Re diffusion along the coincidence interface of Mo(110) with Ti-terminated TiN(111), matched at 14:13 surface cells, rotated by 0.8°, TiN strained by 0.2% and -2.7% by DFT (r2SCAN) (remark: this method missed its lab check; an idealized interface) → migration barrier of the Re_Mo–V_Mo complex in the [-111] direction 1.53 eV, migration barrier of the Re_Mo–V_Mo complex in the [1-12] direction 1.53 eV